We ran RPBE//rev-vdW-DF2 on the reaction SiOH* → OH* + Si* on Si-terminated tetragonal WSi2(112) (remark: not checked against measurements) and found that its reaction energy with each species adsorbed separately is -0.63 eV.
When *HCOOH → *HCOO + *H over W(110) is calculated with RPBE//rev-vdW-DF2 (remark: not checked against measurements), the reaction energy with each species adsorbed separately is -1.00 eV.
When the reaction O-H* + HfCl4 → O-HfCl3* + HCl at a full inhibitor layer of aniline (bound by aniline + OH* → C6H6N* + H2O; 2.7 per nm²) on amorphous MoO3 with 4.1 OH per nm² (a model of molybdenum's native oxide) (1.46 nm² cell) is calculated with r²SCAN+rVV10 (remark: not checked against measurements; a structure isn't fully relaxed; one patch of a glass that a learned potential made), the ΔE_r for non-interacting reactants going to non-interacting products is -0.68 eV.
When the reaction Mo(CH2CHCH2)Cp(CO)* → Mo(CH2CHCH2)(Cp)* + CO* on Mo(111) is calculated with optB88-vdW//rev-vdW-DF2 (remark: this method puts whole depositions too far uphill), the reaction energy with each species adsorbed separately is -0.21 eV.
When the Si3H8* → SiH3SiH2* + SiH3* step on the ScSi(010) slab with Sc and Si in its terminating layer (bulk axis order c < a < b) is calculated with rev-vdW-DF2 (remark: not checked against measurements), the reaction energy with each species adsorbed separately is -0.55 eV.
We ran HSE06-D3(BJ)//r²SCAN+rVV10 on the reaction Cl* + H* → HCl(g) (recombinative desorption) at the two atoms of one dimer (Ge-Cl and Ge-H) on otherwise clean Ge(001)-2×1 with an in-plane strain of −1.5% (2.48 nm² surface cell) (remark: not checked against measurements) and found that its ΔE_rxn (separated products) is 1.89 eV, its ΔE_r to the adsorbed product state, prior to desorption is 1.56 eV and its desorption energy of the gaseous product is 0.33 eV.
When *BH3 → *BH2 + *H over Ru(0001) is calculated with rev-vdW-DF2 (remark: not checked against measurements), the reaction energy with each species adsorbed separately is 0.08 eV.
When the reaction Ga-O + H2O → Ga-OH + H-O of one molecule with one Ga-O bond in amorphous Ga2O3 (at one 1.82 Å bond picked as typical, with the attacked Ga bonded to 4 O, and the leaving O to 3 Ga at angles of 119° and 133° to the bond) is calculated with rev-vdW-DF2 on r²SCAN+rVV10 geometries (remark: the same calculation in r2SCAN+rVV10 missed its lab check on reaction energies; a learned potential made the glass; other bonds change too; the search is unsure in glasses with a metal; the attacked bond doesn't fully break), the energy of reaction from the separated gas molecule and glass, negative when energetically favored is -0.12 eV.
We ran r²SCAN+rVV10//rev-vdW-DF2 on the reaction RhCl(PF3)2* + Si* → Rh(PF3)2* + SiCl* on Rh(211) (remark: this method puts whole depositions too far uphill; a bond is so stretched that an adsorbate may be little more than its pieces; the slab's lower magnetic state isn't used) and found that its reaction energy with each species adsorbed separately is -0.16 eV.
We ran rev-vdW-DF2//r²SCAN+rVV10 on the reaction O-H* + Ti(NMe2)4 → O-Ti(NMe2)3* + HNMe2 (Ti(NMe2)4 = tetrakis(dimethylamido)titanium) on methyl-functionalized amorphous SiO2 (model of SiOCH) with 2.8 Si-CH3/nm² and 1.4 OH/nm² (1.45 nm² supercell) (remark: not checked against measurements; one patch of a glass that a learned potential made; the slab may have a lower form) and found that its reaction energy with the products still adsorbed, referenced to the separated reactants is -1.63 eV, its ΔE_r for non-interacting reactants going to non-interacting products is -1.30 eV and its desorption energy of the gaseous by-product is 0.33 eV.
When the reaction SiH2(g) → SiH2* (addition to dangling bonds; the Si atom bridges the two sites) at neighbouring atoms of two dimers in one row (bare Ge and bare Ge) on clean Si(001)-(2×1) (2.36 nm² surface cell) is calculated with HSE06-D3(BJ)//r²SCAN+rVV10 (remark: not checked against measurements; a state with two lone dangling bonds may have a lower, spin-polarized form; a structure isn't fully relaxed), the E_rxn (product vs. separated reactants) is -3.20 eV.
We ran optB88-vdW//rev-vdW-DF2 on the surface reaction Al(N(CH3)3)_ads → Al_ads + N(CH3)3_ads on Al/Ni-terminated NiAl(110) (remark: this method puts whole depositions too far uphill) and found that its reaction energy with each species adsorbed separately is 0.32 eV.
When the reaction iPr-dad* → CH3CH(CH3)NCHCHNC(CH3)CH3* + H* on Al/Co-terminated CoAl(110) (iPr-dad: 1,4-diisopropyl-1,4-diazabutadiene) is calculated with optB88-vdW//rev-vdW-DF2 (remark: not checked against measurements), the reaction energy with each species adsorbed separately is -0.04 eV.
When the reaction SiHI* → SiI* + H* on Cu(111) is calculated with r²SCAN+rVV10//rev-vdW-DF2 (remark: not checked against measurements), the reaction energy with each species adsorbed separately is 0.02 eV.
We ran HSE06-D3(BJ)//r²SCAN+rVV10 on the reaction Si-H* + MoO2Cl2 → Si-MoO2Cl* + HCl on Si(110):H with one Si–H bond per top-layer atom (1.25 nm² supercell) (remark: not checked against measurements; the product isn't quite the equation's) and found that its ΔE_r for non-interacting reactants going to non-interacting products is 0.47 eV.
When the reaction Si-CH3 + H2 → Si-H + CH4 of one molecule with one Si-CH3 bond in amorphous SiC:H with a hydrogen content of 42 at.% (simulation cell Si40C44H60) (mean value for 3 representative bonds) is calculated with r²SCAN on r²SCAN+rVV10 geometries (remark: the same calculation in r2SCAN+rVV10 missed its lab check on reaction energies; the glass is a bond-switching model), the E(reacted glass) + E(gas-phase by-product) − E(pristine glass) − E(gas-phase reactant) is -0.40 eV.
When decomposition of adsorbed CCCCC to adsorbed CCCC and adsorbed atomic carbon on Al-terminated RuAl(100) is calculated with RPBE//rev-vdW-DF2 (remark: not checked against measurements), the reaction energy with each species adsorbed separately is 1.04 eV.
When the reaction O-[C4H12NSi]* + MoCp2H2 → O-MoH(C5H5)2* + [C4H12NSi]H (MoCp2H2 = bis(cyclopentadienyl)dihydridomolybdenum) at a full inhibitor layer of bis(dimethylamino)dimethylsilane (bound by SiMe2(NMe2)2 + H* → SiC4H12N* + C2H7N; 1.8 per nm²) on amorphous Al2O3 surface bearing 7.2 OH groups per nm² (1.11 nm² supercell) is calculated with rev-vdW-DF2//r²SCAN+rVV10 (remark: not checked against measurements; one patch of a glass that a learned potential made; the separated products may be too high; the slab has a lower form), the ΔE_r for non-interacting reactants going to non-interacting products is 1.96 eV.
When *CH3CH2CH2C → *CH2CH2CH2C + *H over Ir(111) is calculated with rev-vdW-DF2 (remark: not checked against measurements), the reaction energy with each species adsorbed separately is -0.06 eV.
When CH2C(O)CHC(CH2)O* ⟶ CH2CCHC(CH2)O* + O* at the Si-terminated (011) facet of PtSi (lattice constants b < a < c) is calculated with r²SCAN+rVV10//rev-vdW-DF2 (remark: not checked against measurements; the surface itself rearranges), the reaction energy with each species adsorbed separately is 0.54 eV.
We ran r²SCAN+rVV10//rev-vdW-DF2 on the CHNH2(a) → CNH2(a) + H(a) step on the C49-TiSi2(021) slab terminated by Si (bulk cell with a < c < b) (remark: not checked against measurements) and found that its reaction energy with each species adsorbed separately is 0.08 eV.
When the reaction Al(C2H5)I* → AlI* + C2H5* on Al-terminated γ-TiAl(110) is calculated with r²SCAN+rVV10//rev-vdW-DF2 (remark: this method puts whole depositions too far uphill; the slab's lower magnetic state isn't used), the reaction energy with each species adsorbed separately is 0.37 eV.
When the surface reaction CCHCHCHC_ads → CHCHC_ads + CHC_ads on Al3Ti(110), Al termination is calculated with optB88-vdW//rev-vdW-DF2 (remark: not checked against measurements), the reaction energy with each species adsorbed separately is 0.29 eV.
When the reaction CoCp2* + O* → Co(cyclo[CCHCHCHCH])(Cp)* + OH* on Co(0001) is calculated with r²SCAN+rVV10//rev-vdW-DF2 (remark: this method puts whole depositions too far uphill; its magnetic state may differ from rev-vdW-DF2's), the reaction energy with each species adsorbed separately is -1.68 eV.